Computed values

At the rev-vdW-DF2 level, H atom transfer from adsorbed SiH2F to the Si-terminated (112) surface of tetragonal MoSi2, leaving SiHF* (remark: this method missed its lab check; the path may rise further; only an estimate, as no saddle converged) shows an activation barrier from the adsorbed reactant of 0.51 eV.
At the r2SCAN+rVV10//rev-vdW-DF2 level, the reaction Cu(iPr-amd)* → Cu(CH3CH(CH2)NC(CH3)NCH(CH3)CH3)* + H* on Al-terminated θ-CuAl2(001) precovered with 21.9 Cu per nm² (1.83 nm² cell, iPr-amd: N,N'-diisopropylacetamidinate) (remark: the same calculation in rev-vdW-DF2 missed its lab check on clean surfaces' barriers; the surface itself rearranges; the layer rearranges into a lower form than its reference; counts from the reactant's rearranged layer; the top may be too high, as its layer is in a higher form than the reactant's; the layer is metastable) shows an activation barrier from the adsorbed reactant of 1.10 eV.
According to RPBE//rev-vdW-DF2, the reaction Mo(C2H5)Cl3* → MoCl3* + C2H5* on Mo(110) (remark: a bond is so stretched that an adsorbate may be little more than its pieces; only an estimate, as no saddle converged) has an activation barrier from the adsorbed reactant of 0.29 eV.
According to RPBE//rev-vdW-DF2, the surface dissociation step COOH* + * → CO2* + H* on N/Ti-terminated TiN(100) has an activation barrier from the adsorbed reactant of 1.22 eV.
At the optB88-vdW//rev-vdW-DF2 level, CH3NCH* dissociation into CH3N* + CH* on the silicon-terminated (210) surface of HfSi (b < c < a setting) (remark: the same calculation in rev-vdW-DF2 missed its lab check) shows an activation barrier from the adsorbed reactant of 0.98 eV.
According to rev-vdW-DF2, cyclo[CCCHCHCH]* → CHCHCHCC* on Si-terminated NbSi2(10-12) (remark: this method missed its lab check; the surface itself rearranges) has an activation barrier from the adsorbed reactant of 1.82 eV.
At the RPBE//rev-vdW-DF2 level, the decomposition of surface-bound Al(N(CH3)2)(Me-amd) to adsorbed Al(N(CH3)2) and adsorbed N,N'-dimethylacetamidinate on the Al/Ni-terminated (110) face of NiAl (Me-amd: N,N'-dimethylacetamidinate) (remark: the saddle has no imaginary mode on a rigid slab; DFT didn't follow the whole path) shows an activation barrier from the adsorbed reactant of 1.28 eV.
According to r2SCAN+rVV10//rev-vdW-DF2, the dissociation of adsorbed CCN into adsorbed C2 and N on Ir(111) (remark: the same calculation in rev-vdW-DF2 missed its lab check) has an activation barrier from the adsorbed reactant of 2.39 eV.
At the rev-vdW-DF2 level, the reaction CH2C(C)C(C)CH* → CH2CC* + CHCC* on Ru(10-11) (remark: this method missed its lab check) shows an activation barrier from the adsorbed reactant of 0.86 eV.
According to optB88-vdW//rev-vdW-DF2, the reaction CH2NH2* → CHNH2* + H* on Co/Si-terminated CoSi(100) (remark: the same calculation in rev-vdW-DF2 missed its lab check; the barrier may be too low, as DFT didn't follow the whole path) has an activation barrier from the adsorbed reactant of 1.07 eV.
At the rev-vdW-DF2 level, on Co(0001), the step Co(CH3NC(CH3)NCH2)(a) → Co(a) + CH3NC(CH3)NCH2(a) (remark: this method missed its lab check) shows an activation barrier from the adsorbed reactant of 0.54 eV.
At the optB88-vdW//rev-vdW-DF2 level, the dissociation of adsorbed CH3C(CH2)(CH3)NH2 into adsorbed CH3C(CH)(CH3)NH2 and H on Ni(111) (remark: the same calculation in rev-vdW-DF2 missed its lab check) shows an activation barrier from the adsorbed reactant of 0.47 eV.
According to RPBE//rev-vdW-DF2, the decomposition of adsorbed cyclo[CH(SiCl3)CHCHCHCH] to surface-bound cyclopentadienyl and SiCl3 on the silicon-terminated (021) face of C49-TiSi2 (lattice constants a < c < b) (remark: a much lower path may exist; DFT didn't follow the whole path; the reactant is unbound in this method, so this means little) has an activation barrier from the adsorbed reactant of 1.57 eV.
At the r2SCAN+rVV10//rev-vdW-DF2 level, the reaction CO* → C* + O* on Ni/Si-terminated NiSi(010) (axes b < a < c) (remark: the same calculation in rev-vdW-DF2 missed its lab check) shows an activation barrier from the adsorbed reactant of 1.08 eV and an energy of the transition state relative to the gas-phase reactant of -0.27 eV.
At the r2SCAN+rVV10//rev-vdW-DF2 level, the surface dissociation step AlFI3* + * → AlFI2* + I* on Al/Rh-terminated RhAl(110) (remark: the same calculation in rev-vdW-DF2 missed its lab check; an adsorbate has partly split; the barrier may be too low, as DFT didn't follow the whole path) shows an activation barrier from the adsorbed reactant of 0.26 eV.
At the optB88-vdW//rev-vdW-DF2 level, the elementary step C2H6* → 2 CH3* on TiSi(210) with Si termination (indexed with b < c < a) (remark: the same calculation in rev-vdW-DF2 missed its lab check) shows an activation barrier from the adsorbed reactant of 2.51 eV and an energy of the transition state relative to the gas-phase reactant of 2.11 eV.